Computed values

tetragonal Li$_3$Y$_4$MgSn$_4$Bi$_4$ (space group P$\bar{4}$m2); r²SCAN+rVV10, from the optical spectrum; ω$_p$,intra 3.76 eV
hexagonal Ba$_6$NiIn$_2$ (space group P$\bar{6}$2m), wavelength: 633, thickness: 10; PBEsol, from the optical spectrum; ω$_p$,intra 1.80 eV